Computed values

## TaNbSe<sub>5</sub> (P2/m, no. 10)
DFT (PBEsol) results
mean distance from the Se site to its first shell of neighbours: 2.445 Å